Simulation summary

PBEsol predicts that TiGe$_2$O$_6$ in P$\bar{3}$1m has an elastic constant C13 of 150.2 GPa, an elastic constant C33 of 329.8 GPa, an elastic constant C44 of 167.0 GPa, a Poisson's ratio (Hill average) of 0.254, a longitudinal speed of sound in a polycrystal of 8.689 km/s and a transverse speed of sound in a polycrystal of 4.992 km/s.
PBEsol predicts that the Ni-Au compound Ni$_5$Au in P4/mmm has an elastic constant C13 of 186.0 GPa, an elastic constant C33 of 242.2 GPa, an elastic constant C44 of 114.9 GPa, a largest spin moment on one atom of 0.660 μB, a Poisson's ratio (Hill average) of 0.336 and a longitudinal speed of sound in a polycrystal of 5.215 km/s.
r2SCAN predicts that the Cr-Tl compound Cr$_2$Tl in I4/mmm has an elastic constant C13 of 129.9 GPa, an elastic constant C33 of 190.3 GPa, an elastic constant C44 of 86.32 GPa, a Poisson's ratio (Hill average) of 0.296, a longitudinal speed of sound in a polycrystal of 4.840 km/s and a transverse speed of sound in a polycrystal of 2.607 km/s.
HSE06 gives the Mo-Pt-Ni compound MoPtNi$_2$ in I$\bar{4}$m2 an elastic constant C13 of 222.8 GPa, an elastic constant C33 of 396.4 GPa, an elastic constant C44 of 138.0 GPa, a Poisson's ratio (Hill average) of 0.332, a longitudinal speed of sound in a polycrystal of 5.565 km/s and a transverse speed of sound in a polycrystal of 2.794 km/s.
PBEsol gives Sc2InGaO6 in P-3m1 an elastic constant C13 of 85.68 GPa, an elastic constant C33 of 264.6 GPa, an elastic constant C44 of 63.40 GPa, a Poisson's ratio (Hill average) of 0.379, a longitudinal speed of sound in a polycrystal of 6.700 km/s and a transverse speed of sound in a polycrystal of 2.958 km/s.
PBEsol gives Sb$_2$CrO$_2$S$_3$ in I4/mmm an elastic constant C13 of 46.37 GPa, an elastic constant C33 of 162.0 GPa, an elastic constant C44 of 41.46 GPa, a largest spin moment on one atom of 2.654 μB, a Poisson's ratio (Hill average) of 0.295 and a longitudinal speed of sound in a polycrystal of 5.320 km/s.
PBEsol gives potassium rhodium oxide (KRhO$_2$) in P$\bar{3}$m1 an elastic constant C13 of 53.83 GPa, an elastic constant C33 of 238.8 GPa, an elastic constant C44 of 34.90 GPa, a Poisson's ratio (Hill average) of 0.298, a longitudinal speed of sound in a polycrystal of 5.898 km/s and a transverse speed of sound in a polycrystal of 3.166 km/s.
PBEsol predicts that TlSb$_2$O$_4$Br in P4/mmm has an elastic constant C13 of 36.97 GPa, an elastic constant C33 of 83.64 GPa, an elastic constant C44 of 22.63 GPa, a median energy of the optical transitions of 5.148 eV, a Poisson's ratio (Hill average) of 0.297 and a longitudinal speed of sound in a polycrystal of 4.058 km/s.
BEEF-vdW predicts that KLaSe2 in P63/mmc has an elastic constant C13 of 17.26 GPa, an elastic constant C33 of 50.04 GPa, an elastic constant C44 of 15.63 GPa, a Poisson's ratio (Hill average) of 0.258, a longitudinal speed of sound in a polycrystal of 3.662 km/s and a transverse speed of sound in a polycrystal of 2.091 km/s.
PBEsol predicts that Cs$_2$PbSe$_2$O$_8$ in R$\bar{3}$m has an elastic constant C13 of 19.65 GPa, an elastic constant C33 of 47.23 GPa, an elastic constant C44 of 17.40 GPa, a Poisson's ratio (Hill average) of 0.316, a longitudinal speed of sound in a polycrystal of 3.052 km/s and a transverse speed of sound in a polycrystal of 1.582 km/s.
PBEsol gives scandium gallium nitride (ScGa$_5$N$_6$) in P$\bar{4}$m2 an elastic constant C13 of 143.5 GPa, an elastic constant C33 of 252.7 GPa, an elastic constant C44 of 89.20 GPa, a Poisson's ratio (Hill average) of 0.311, a longitudinal speed of sound in a polycrystal of 7.122 km/s and a transverse speed of sound in a polycrystal of 3.731 km/s.
PBEsol predicts that Cu10CoNi in I4/mmm has an elastic constant C13 of 156.8 GPa, an elastic constant C33 of 214.1 GPa, an elastic constant C44 of 102.4 GPa, a largest spin moment on one atom of 1.540 μB, a Poisson's ratio (Hill average) of 0.344 and a longitudinal speed of sound in a polycrystal of 5.266 km/s.
PBEsol gives magnesium cadmium zinc sulfide (Mg$_2$CdZn$_2$S$_5$) in I$\bar{4}$m2 an elastic constant C13 of 56.96 GPa, an elastic constant C33 of 86.49 GPa, an elastic constant C44 of 31.71 GPa, a Poisson's ratio (Hill average) of 0.344, a longitudinal speed of sound in a polycrystal of 5.263 km/s and a transverse speed of sound in a polycrystal of 2.563 km/s.
r2SCAN predicts that the Rh-Cu compound RhCu in P4/nmm has an elastic constant C13 of 176.4 GPa, an elastic constant C33 of 236.7 GPa, an elastic constant C44 of 123.4 GPa, a Poisson's ratio (Hill average) of 0.315, a longitudinal speed of sound in a polycrystal of 5.473 km/s and a transverse speed of sound in a polycrystal of 2.844 km/s.
rVV10 predicts that bismuth indium sulfide (Bi$_3$InS$_6$) in R3m has an elastic constant C13 of 22.63 GPa, an elastic constant C33 of 41.76 GPa, an elastic constant C44 of 13.81 GPa and a Poisson's ratio (Hill average) of 0.328.
rVV10 gives SnBeSeTe in P6$_3$mc an elastic constant C13 of 12.04 GPa, an elastic constant C33 of 30.68 GPa, an elastic constant C44 of 5.53 GPa and a Poisson's ratio (Hill average) of 0.288.
optPBE-vdW predicts that TiPtS$_3$Se in P3m1 has an elastic constant C13 of 18.39 GPa, an elastic constant C33 of 40.40 GPa, an elastic constant C44 of 2.33 GPa, a largest spin moment on one atom of 0.216 μB and a Poisson's ratio (Hill average) of 0.375.
r2SCAN gives HfSiC2 in P63mc an elastic constant C13 of 124.8 GPa, an elastic constant C33 of 282.4 GPa, an elastic constant C44 of 38.54 GPa, a Poisson's ratio (Hill average) of 0.335, a longitudinal speed of sound in a polycrystal of 5.984 km/s and a transverse speed of sound in a polycrystal of 2.978 km/s.
PBEsol predicts that potassium magnesium thallium fluoride (KMgTlF$_4$) in I4mm has an elastic constant C13 of 29.54 GPa, an elastic constant C33 of 72.41 GPa, an elastic constant C44 of 10.35 GPa, a Poisson's ratio (Hill average) of 0.326, a longitudinal speed of sound in a polycrystal of 3.743 km/s and a transverse speed of sound in a polycrystal of 1.901 km/s.
PBEsol gives the Sc-Li-Ga compound ScLiGa$_2$ in R$\bar{3}$m an elastic constant C13 of 53.06 GPa, an elastic constant C33 of 83.07 GPa, an elastic constant C44 of 54.68 GPa, a Drude plasma energy (mean over directions) of 4.129 eV, a Drude plasma energy (in the basal plane) of 3.868 eV and a Drude plasma energy (along c) of 4.608 eV.
r2SCAN gives the Au-Pt compound AuPt$_2$ in P$\bar{3}$m1 an elastic constant C13 of 177.9 GPa, an elastic constant C33 of 300.4 GPa, an elastic constant C44 of 25.28 GPa, a Poisson's ratio (Hill average) of 0.408, a longitudinal speed of sound in a polycrystal of 3.768 km/s and a transverse speed of sound in a polycrystal of 1.484 km/s.
N12 gives La2AsSe in P4/mmm an elastic constant C13 of 19.00 GPa, an elastic constant C33 of 175.7 GPa, an elastic constant C44 of 23.85 GPa, a Poisson's ratio (Hill average) of 0.266, a longitudinal speed of sound in a polycrystal of 4.352 km/s and a transverse speed of sound in a polycrystal of 2.458 km/s.
PBEsol predicts that BaAgBi in P-6m2 has an elastic constant C13 of 14.89 GPa, an elastic constant C33 of 57.86 GPa, an elastic constant C44 of 17.09 GPa, a Poisson's ratio (Hill average) of 0.265, a longitudinal speed of sound in a polycrystal of 3.009 km/s and a transverse speed of sound in a polycrystal of 1.701 km/s.
HSE06 gives magnesium lead selenide (Mg$_2$PbSe$_4$) in I$\bar{4}$2m an elastic constant C13 of 21.51 GPa, an elastic constant C33 of 36.71 GPa, an elastic constant C44 of 19.28 GPa, a Poisson's ratio (Hill average) of 0.282, a longitudinal speed of sound in a polycrystal of 2.918 km/s and a transverse speed of sound in a polycrystal of 1.608 km/s.
PBEsol gives diindium pentatelluride in I4/m an elastic constant C13 of 8.47 GPa, an elastic constant C33 of 53.83 GPa, an elastic constant C44 of 12.07 GPa, a Poisson's ratio (Hill average) of 0.193, a longitudinal speed of sound in a polycrystal of 2.539 km/s and a transverse speed of sound in a polycrystal of 1.567 km/s.
PBEsol gives iron gallium telluride (FeGa$_2$Te$_4$) in P$\bar{4}$2m (remark: not the ground state) an elastic constant C13 of 26.95 GPa, an elastic constant C33 of 51.05 GPa, an elastic constant C44 of 24.45 GPa, a largest spin moment on one atom of 3.071 μB, a Poisson's ratio (Hill average) of 0.281 and a longitudinal speed of sound in a polycrystal of 3.243 km/s.
r2SCAN gives Al$_3$Ga$_3$P$_4$As$_2$ in P3m1 an elastic constant C13 of 40.08 GPa, an elastic constant C33 of 173.6 GPa, an elastic constant C44 of 45.90 GPa, a Poisson's ratio (Hill average) of 0.244, a Vickers hardness (empirical estimate) of 7.861 GPa and a longitudinal speed of sound in a polycrystal of 6.462 km/s.
PBEsol+D3(BJ) gives Sr$_3$S$_2$Te in P$\bar{3}$m1 an elastic constant C13 of 36.76 GPa, an elastic constant C33 of 79.10 GPa, an elastic constant C44 of 44.64 GPa, a Poisson's ratio (Hill average) of 0.241, a longitudinal speed of sound in a polycrystal of 4.593 km/s and a transverse speed of sound in a polycrystal of 2.684 km/s.
vdW-DF predicts that aluminum monoxycarbide in R$\bar{3}$m has an elastic constant C13 of 62.46 GPa, an elastic constant C33 of 373.2 GPa, an elastic constant C44 of 100.1 GPa, a Poisson's ratio (Hill average) of 0.221, a longitudinal speed of sound in a polycrystal of 10.02 km/s and a transverse speed of sound in a polycrystal of 5.997 km/s.
PBEsol gives magnesium zinc sulfide (Mg$_3$Zn$_4$S$_7$) in R3m an elastic constant C13 of 42.88 GPa, an elastic constant C33 of 123.4 GPa, an elastic constant C44 of 19.14 GPa, a Poisson's ratio (Hill average) of 0.337, a longitudinal speed of sound in a polycrystal of 5.615 km/s and a transverse speed of sound in a polycrystal of 2.783 km/s.
HSE06 gives AlNbPt2 in P4/mmm an elastic constant C13 of 200.8 GPa, an elastic constant C33 of 307.4 GPa, an elastic constant C44 of 134.6 GPa, a Poisson's ratio (Hill average) of 0.330, a longitudinal speed of sound in a polycrystal of 4.991 km/s and a transverse speed of sound in a polycrystal of 2.514 km/s.
HSE06 gives the Ti-Ni-Ga compound TiNiGa in I4mm an elastic constant C13 of 132.3 GPa, an elastic constant C33 of 208.6 GPa, an elastic constant C44 of 78.71 GPa, a Poisson's ratio (Hill average) of 0.316, a longitudinal speed of sound in a polycrystal of 5.811 km/s and a transverse speed of sound in a polycrystal of 3.016 km/s.